{"formula": "Ti2HfO6", "sg": "No. 5", "xc": "r2SCAN", "mean electronic relative permittivity": 4.918, "long-wavelength refractive index (mean over directions)": 2.218}
{"formula": "GaIn3Sc3N7", "sg": "No. 160", "xc": "r2SCAN+D3(BJ)-ATM", "mean electronic relative permittivity": 8.759, "long-wavelength refractive index (mean over directions)": 2.960}